## MgZn5S5Se (P3m1), neutral Zn-site vacancy (site 5 of 5), vs. pure elements, 36 atoms/cell
BEEF-vdW results
remark: doubtful: it includes the strain energy of another functional's geometry
formation enthalpy: 4.1 eV

## Cs2TeI4 (101) surface (I4/mmm), 12.9 Å thick film
GGA-PBEsol results
surface energy per unit area: 0.1 J/m2